First-principles data

Calculations on orthorhombic ZnNi₆W [Cmmm] with r2SCAN yield a shear modulus of 88 GPa and a Young's modulus of 234 GPa.
Calculations on orthorhombic NiFe₄ [Fmmm] with r2SCAN yield a shear modulus of 55 GPa and a Young's modulus of 149 GPa.
With PBEsol, we obtain for rhombohedral Ti₂AsTe₂ [R-3m] a shear modulus of 31 GPa and a Young's modulus of 76 GPa.
With r2SCAN, we obtain for orthorhombic Pd₄SiAs [Pnma] a shear modulus of 43 GPa and a Young's modulus of 120 GPa.
Calculations on hexagonal AlAuTi [P6₃/mmc] with r2SCAN+rVV10 yield a shear modulus of 66 GPa and a Young's modulus of 173 GPa.
With r2SCAN+rVV10, we obtain for Y2BiO [P4/nmm] a shear modulus of 41 GPa and a Young's modulus of 106 GPa.
Calculations on Ag3Sn2Te4 [C2/c] with r2SCAN+rVV10 yield a shear modulus of 13 GPa and a Young's modulus of 36 GPa.
Calculations on Y4Se3S2 [C2/m] with r2SCAN yield a shear modulus of 36 GPa and a Young's modulus of 90 GPa.
Calculations on orthorhombic In₃GeO₆ [Cmc2₁] with r2SCAN yield a shear modulus of 46 GPa and a Young's modulus of 125 GPa.
Calculations on rock-salt HoTe [Fm-3m] with r2SCAN yield a shear modulus of 26 GPa and a Young's modulus of 70 GPa.
Calculations on monoclinic Bi₂Sr [P2₁/m] with r2SCAN+rVV10 yield a shear modulus of 20 GPa and a Young's modulus of 49 GPa.
With r2SCAN, we obtain for In32IrS31 [Cm] a shear modulus of 19 GPa and a Young's modulus of 47 GPa.
With r2SCAN, we obtain for La5AgTe4 [I4/m] a shear modulus of 25 GPa and a Young's modulus of 66 GPa.
Calculations on cubic WSi [P2₁3] with r2SCAN yield a shear modulus of 143 GPa and a Young's modulus of 359 GPa.
With r2SCAN, we obtain for monoclinic Au₇La₃Ge₄ [C2/m] a shear modulus of 29 GPa and a Young's modulus of 80 GPa.
Calculations on tetragonal Mg₂Na₃F₇ [I4/mmm] with r2SCAN+rVV10 yield a shear modulus of 41 GPa and a Young's modulus of 102 GPa.